DFT results

Calculations on the (01-12) surface plane of ScBr₃ in R-3c with r2SCAN+rVV10 yield a surface energy σ of 0.38 J/m^2.